Simulation summary

compound	symmetry	case	method	result
rhombohedral InZnAsSe	R3m	+4.5% biaxial (0001) strain at constant perpendicular cell length	WC	total energy per atom referenced to zero strain 38.58 meV/atom; ⟨σ_∥⟩ (tension positive) 5.053 GPa
hexagonal AuSrAs	P-6m2	-	GGA-PBEsol	density of states N(E) averaged over approximately E_F ± 0.2 eV 0.163 states/eV per atom